Calculated properties

r2SCAN predicts that Rh<sub>6</sub>ZnAs<sub>4</sub> (P-6m2) has an unscreened free-electron (Drude) plasma energy of 2.78 eV, a smallest principal Drude plasma energy ħω_p of 2.42 eV, a lowest volume plasmon energy E<sub>p</sub> of 20.42 eV, a solar-weighted absorptance of an optically thick sample of 47 %, a visible light transmittance of a 10 nm film of 23 % and a hyperbolic spectral bandwidth Δ(ħω) of 0.00 eV. r2SCAN+rVV10 predicts that Sr3InP3 (Pnma) has a modulus of rigidity of 28.4 GPa, a Young's modulus E of 70.5 GPa, a Poisson ratio (ν) of 0.24, a ρ of 4.08 g/cm3, a bulk modulus under hydrostatic loading of 44.9 GPa and a Ranganathan–Ostoja-Starzewski anisotropy index of 0.25. Measurements on it find a density of 4.06 g/cm³ (orthorhombic, X-ray density). GW (G₀W₀@r2SCAN) predicts that KC<sub>3</sub>O<sub>4</sub>N<sub>3</sub> (C2/m) has a calculated E<sub>g</sub> (direct) of 2.86 eV, a quasiparticle weight at the valence band maximum of 0.74 and a Z(CBM) of 0.72. r2SCAN predicts that Tl<sub>2</sub>CaPbO<sub>6</sub> (R3) has a ΔE<sub>f</sub> of -1.4 eV atom⁻¹. r2SCAN+rVV10 predicts that Ac<sub>2</sub>SnO<sub>2</sub> (I4/mmm) has a calculated E<sub>g</sub> (direct) of 0.31 eV and a calculated E<sub>g</sub> (with SOC) of 0.11 eV. r2SCAN gives C<sub>16</sub>H<sub>15</sub>N<sub>2</sub>O<sub>3</sub>P (P-1) a r2SCAN gap without SOC of 2.86 eV. r2SCAN+rVV10 gives Na<sub>2</sub>Y<sub>2</sub>PaS<sub>6</sub> (C2/m) an electron effective mass in a direction tilted 18 degrees from the c axis of 0.90 m_e, an electron effective mass along b of 1.1 m_e and an electron eff. mass (18° off the (100) normal) of 1.2 m_e. r2SCAN+rVV10 predicts that SrNiSb (C2/m) has a dip position in the reflection spectrum of 400 nm and a reflectance at the dip of 28 %. r2SCAN gives Pt<sub>3</sub>Cu<sub>8</sub> (C2/m) a real relative permittivity (n² − k²) at 633 nm of -9.6 and an imaginary part of the dielectric constant at a wavelength of 633 nm of 18. r2SCAN predicts that CaLaCu<sub>2</sub>Ga<sub>2</sub> (P-3m1) has an electric field gradient V<sub>zz</sub> at Ga of 7.34 ×10²¹ V/m², a Ga quadrupolar asymmetry parameter η<sub>Q</sub> of 0.00, a magnitude of the Ga quadrupole coupling constant of 30.3 MHz and a highest zero-field quadrupole resonance frequency of the Ga nuclei of 15.2 MHz. r2SCAN gives Ti<sub>2</sub>MoSi<sub>6</sub> (C222) a Ti-3d N(E<sub>F</sub>) per eV per Ti atom of 0.60, a Mo-4d N(E<sub>F</sub>) per eV per Mo atom of 0.50 and a Si-3p N(E<sub>F</sub>) per eV per Si atom of 0.079. r2SCAN shifted to the HSE06 gap gives MgSnO3 (Pnma) a zero-frequency electronic refractive index of 1.88, a high-frequency relative permittivity of 3.54, an optical constant n at 589 nm of 1.92, a static electronic birefringence of 0.003, a birefringence value (Δn) at λ = 589 nm of 0.005 and an Abbe number (ν<sub>d</sub>) of 37.